Simulation summary

Compound	Space group	Case	Theory	Remark	Ballistic conductance Gb with EF shifted by -0.2 eV [G₀]	Ballistic conductance Gb with EF shifted by -0.1 eV [G₀]	Ballistic conductance Gb with EF shifted by +0.1 eV [G₀]	Ballistic conductance Gb with EF shifted by +0.2 eV [G₀]
WSi2	I4/mmm	free-standing 1.03 nm diameter [001] nanowire, 48 atoms per repeat, as W16Si32, 300 K, current along the wire	PBEsol on rescaled r2SCAN geometries	not checked against measurements	11.5	8.55	5.77	7.03
cubic nickel disilicide	No. 225	free-standing 1.02 nm diameter [110] nanowire, 24 atoms per repeat, as Ni8Si16, 300 K, current along the wire	PBEsol on rescaled r2SCAN geometries	not checked against measurements	6.10	5.98	6.74	7.00